formula & symmetry & functional & remark & result \\
\hline
Na4Ag3Br8 & C2/m & r²SCAN+rVV10 & - & net spin moment 0.02 μB/atom \\
Gd₄Ni₁₁In₂₀ & C2/m & r2SCAN & - & net spin moment 0.00 μB/atom \\
HfPt₇Ge₂ & I4/mmm & r2SCAN & - & avg. Bader vol. (Hf) 11.3 Å3; avg. Bader vol. (Pt) 18.6 Å3; avg. Bader vol. (Ge) 11.1 Å3 \\
HfNbMo & Imma & r2SCAN & - & Nb quadrupolar coupling constant C_Q (absolute value) 22.2 MHz; maximum niobium nuclear quadrupole resonance (NQR) frequency 3.68 MHz; V_zz(Mo) 6.69 ×10²¹ V/m²; EFG asymmetry parameter η at the Mo site 0.18; Mo quadrupolar coupling constant C_Q (absolute value) 3.56 MHz; maximum molybdenum nuclear quadrupole resonance (NQR) frequency 1.06 MHz \\
SrCo₃Ge₂ & P6₃/mmc & r2SCAN & - & nearest-neighbour Co–Ge distance 2.35 Å; Co–Co nearest-neighbor distance 2.46 Å; nearest-neighbour Sr–Ge distance 3.14 Å \\
Mn₂Pd₆Au & Fmmm & r2SCAN & - & volume per atom 15.1 Å³ per atom \\
Mg₄PtSn₃ & P4/mmm & r2SCAN & - & shear elastic modulus 12.3 GPa; Young's modulus 34.4 GPa; Poisson ratio 0.40; volumetric mass density 6.31 g/cm^3; B 57.8 GPa; elastic anisotropy (universal index) 0.43 \\
La₃Zn₈Ga₃ & C2/m & r2SCAN & - & nearest-neighbour Zn–Ga distance 2.51 Å; Zn–Zn nearest-neighbor distance 2.53 Å; nearest-neighbour La–Zn distance 3.13 Å \\
La₃Mg₂In₄ & C2/m & r2SCAN & - & absorptive part of the interband relative permittivity at 0.5 eV 43; absorptive part of the interband relative permittivity at 0.75 eV 29; absorptive part of the interband relative permittivity at 1 eV 30; absorptive part of the interband relative permittivity at 1.25 eV 25; absorptive part of the interband relative permittivity at 1.5 eV 22; absorptive part of the interband relative permittivity at 2 eV 20 \\
ScTiAl₂ & P4/mmm & r2SCAN & - & maximum spin moment within an atomic sphere 1.16 μB \\
Ag₃Al₇ & P1̄ & r2SCAN & - & formation enthalpy 0.01 eV atom⁻¹ \\
phase III KNO₃ & - & r2SCAN & - & CBM effective mass 2.90 m_0 \\
Au₂CuGa & Fm3̄m & r2SCAN & metallic, and in good metals electrons carry most of the heat & B/G ratio 8.86; longitudinal wave speed c_L 3.40 km/s; transverse sound velocity 1.06 km/s; mean sound velocity v_m 1.21 km/s; θ_D 145 K; κ_min 0.50 W/m·K \\
Li₂B₂₄C & P4̄n2 & r2SCAN & - & absorptive part of the interband relative permittivity at 3 eV 1.1; absorptive part of the interband relative permittivity at 5 eV 6.2 \\
Co₂Pd₂Pt & Immm & r2SCAN & - & average imaginary part of the interband relative permittivity (800–2500 nm) 48 \\
Rb₂LiIrCl₆ & P3̄m1 & r²SCAN+rVV10 & - & formation enthalpy -1.71 eV atom⁻¹ \\
CsKCuBr₄ & P2₁/m & r²SCAN+U+rVV10 & - & avg. spin mag. moment per Cu (own + induced) 1 μB \\
B2 HfRu & Pm-3m & r2SCAN & - & L* value 76; a* coordinate in CIELAB color space 1; CIE 1976 b* coordinate 5; CIELAB chroma 5 \\
GdRh3B2 & P6/mmm & r2SCAN & - & absorptive part of the interband relative permittivity at 0.5 eV 35; absorptive part of the interband relative permittivity at 0.75 eV 31; absorptive part of the interband relative permittivity at 1 eV 24; absorptive part of the interband relative permittivity at 1.25 eV 28; absorptive part of the interband relative permittivity at 1.5 eV 26; absorptive part of the interband relative permittivity at 2 eV 16 \\
Sr₄PdAu & C2/c & r²SCAN+rVV10 & - & nearest-neighbour Sr–Pd distance 2.98 Å; nearest-neighbour Sr–Au distance 3.05 Å \\
CaAlPO & Pmc21 & r2SCAN & - & electron DOS effective mass 0.47 m_0; N_c at 300 K 8.1e+18 per cm³; energy separation between the two lowest conduction bands 0.28 eV; effective mass (holes) 1.2 m_0; density-of-states mass m_d* for holes 2.0 m_0; 300 K effective density of valence-band states N_V 7e+19 per cm³ \\
TiTaSe & P4/nmm & r²SCAN+rVV10 & - & Drude plasma frequency 3.68 eV; root-mean-square Fermi velocity 4.14 ×10⁵ m/s; resistivity–mean free path product (ρλ) 17.7 ×10⁻¹⁶ Ω m²; ħω_p,min 1.14 eV; largest principal value of ω_p 4.43 eV; product of resistivity and electron mean free path along the most favourable axis 12.4 ×10⁻¹⁶ Ω m² \\
LiNiPt₂O₆ & C2/m & r²SCAN+U shifted to the HSE06 gap & - & refractive index at 589 nm at 8° to the c axis 2.18; refractive index at 589 nm for light polarized along b 3.29; principal refractive index at 589 nm (axis close to the bc-plane normal) 3.40 \\
Pt₂InGa & P2₁/m & r2SCAN & - & electron occupation of the 4s subshell per gallium atom 1.2; barycentre of the filled part of the Ga 4s band referenced to the Fermi energy -6.83 eV; electron occupation of the 4p subshell per gallium atom 2.0; barycentre of the filled part of the Ga 4p band referenced to the Fermi energy -4.14 eV \\
RaZnOS & Cmcm & r2SCAN & - & electron occupation of the 3d subshell per zinc atom 9.9; occupied Zn 3d band center relative to the valence band maximum -5.76 eV; electron occupation of the 2p subshell per oxygen atom 5.4; occupied O 2p band center relative to the valence band maximum -2.08 eV; electron occupation of the 3p subshell per sulfur atom 5.3; occupied S 3p band center relative to the valence band maximum -1.81 eV \\
Ca₂HfRh₄As₃ & P4̄m2 & r2SCAN & - & Drude plasma frequency 2.74 eV; root-mean-square Fermi velocity 3.68 ×10⁵ m/s; resistivity–mean free path product (ρλ) 24.9 ×10⁻¹⁶ Ω m²; ħω_p,min 2.50 eV; largest principal value of ω_p 2.85 eV; product of resistivity and electron mean free path along the most favourable axis 23.4 ×10⁻¹⁶ Ω m² \\
Fr₂LiCeI₆ & Fm3̄m & r²SCAN+U & - & CBM effective mass 31.00 m_0 \\
FeNiP & P4/nmm & r2SCAN & - & electron occupation of the 3d subshell per iron atom 6.8; barycentre of the filled part of the Fe 3d band referenced to the Fermi energy -2.85 eV; electron occupation of the 3d subshell per nickel atom 8.9; barycentre of the filled part of the Ni 3d band referenced to the Fermi energy -2.70 eV; electron occupation of the 3p subshell per phosphorus atom 3.9; barycentre of the filled part of the P 3p band referenced to the Fermi energy -5.64 eV \\
K₃Ca₂MoO₆ & C2/m & HSE06 & - & maximum magnitude of the atomic-sphere moment μ(Mo) 0.53 μB \\
Hf₂TiC₃ & Pnma & r2SCAN & - & DOS at E_F with SOC 0.12 per eV per atom; binding energy per atom relative to free atoms (SOC included) 7.59 eV atom⁻¹ \\
SrRhIrGa₂ & P4/nmm & r2SCAN & - & formation enthalpy -0.69 eV atom⁻¹ \\
PbIn₂NpCl₈ & P2/m & r²SCAN+rVV10 & - & magnitude of m_s(Np) with SOC 2.73 μB; total spin magnetic moment with spin-orbit coupling 2.88 μB per formula unit \\